DFT results

We ran BLYP on PbMgC2O6 in R-3 and found that its formation energy is -1.81 eV per atom.

When Ba4CuAuO4Cl2 in C2/m is calculated with revTPSS (remark: doubtful: it includes the strain energy of another functional's geometry), the formation energy is -2.09 eV per atom.

We ran GGA-PBEsol on Ge3Si2C in P3m1 and found that its formation energy is 0.34 eV per atom.

We ran r²SCAN on cubic rubidium hexafluorotitanate(IV) in Fm-3m and found that its formation energy is -3.53 eV per atom.

When orthorhombic Gd2Co2SiGe5 in Amm2 is calculated with GGA-PBEsol, the formation energy is -0.65 eV per atom.

We ran PET-OMat-S (machine-learned potential) on rhombohedral Ga3B4Sb7 in R3m and found that its formation energy is 0.32 eV per atom.

We ran LDA+SOC on orthorhombic Sr3SSe2 in Immm (remark: doubtful: it includes the strain energy of another functional's geometry) and found that its formation energy is -2.17 eV per atom.

We ran GGA-PBEsol on orthorhombic ZrMoSe4 in Pmmn (remark: doubtful: it includes the strain energy of another functional's geometry) and found that its formation energy is -0.87 eV per atom.

When ZrTi5O3 in P31m is calculated with SCAN (remark: doubtful: it includes the strain energy of another functional's geometry), the formation energy is -1.98 eV per atom.

We ran r²SCAN on chalcopyrite lithium indium disulfide in I-42d and found that its formation energy is -1.15 eV per atom.

When tetragonal AgMgSbO4 in I-4 is calculated with MACE-MPA-0 (machine-learned potential), the formation energy is -1.50 eV per atom.

We ran DFT-LDA on CsAgO2 in C2/c and found that its formation energy is -0.96 eV per atom.

When orthorhombic InGa3AsBi3 in Amm2 is calculated with HSE, the formation energy is -0.11 eV per atom.

We ran SevenNet-l3i5 (machine-learned potential) on tetragonal Rb2TeBr5Cl in I4 and found that its formation energy is -1.18 eV per atom.

When trigonal Ba2Pt3 in P-3m1 is calculated with GGA-PBEsol, the formation energy is -0.54 eV per atom.

We ran HSE on rhombohedral PdB4 in R-3m and found that its formation energy is 0.07 eV per atom.

We ran MS2 on monoclinic HfZr2S6 in C2/m (remark: doubtful: it includes the strain energy of another functional's geometry) and found that its formation energy is -1.70 eV per atom.

We ran SCAN+rVV10 on ZnSiSe3 in R-3 and found that its formation energy is -0.41 eV per atom.

When LaZnGa3 in I4mm is calculated with rVV10, the formation energy is -0.48 eV per atom.

When hexagonal K2AgAuTe2 in P-6m2 is calculated with LAK, the formation energy is -0.80 eV per atom.

We ran r2SCAN+rVV10 on Sn2TiS2Se4 in P-3m1 and found that its formation energy is -0.77 eV per atom.

When tetragonal HfWO4 in I41md is calculated with vdW-DF-C09 (remark: doubtful: it includes the strain energy of another functional's geometry), the formation energy is -2.89 eV per atom.

When orthorhombic HfPd2 in Fddd is calculated with GGA-PBEsol, the formation energy is -0.82 eV per atom.

We ran BEEF-vdW on tetragonal YRhAu2 in I4/mmm and found that its formation energy is -0.65 eV per atom.

When TaAs2 in P4/nmm is calculated with PET-OMAD-S (machine-learned potential), the formation energy is -0.31 eV per atom.

We ran PET-OMAD-S (machine-learned potential) on tetragonal Cs2CaCdBi2 in P-4m2 and found that its formation energy is -0.58 eV per atom.

When La4GeP in P4/mmm is calculated with PET-MAD-S 1.6 (machine-learned potential), the formation energy is -0.83 eV per atom.

When cubic BaPbW2O6 in Fm-3m is calculated with r²SCAN, the formation energy is -2.11 eV per atom.

When hexagonal BaIn2P2 in P63/mmc is calculated with SCAN+rVV10, the formation energy is -0.74 eV per atom.

When hexagonal Hf3Co2In3 in P-62m is calculated with MACE-MPA-0 (machine-learned potential), the formation energy is -0.31 eV per atom.

When PbH2CdO2Cl2 in P3m1 is calculated with MACE-MPA-0 (machine-learned potential), the formation energy is -1.23 eV per atom.

When ScAl2B2N5 in Imm2 is calculated with r²SCAN, the formation energy is -1.15 eV per atom.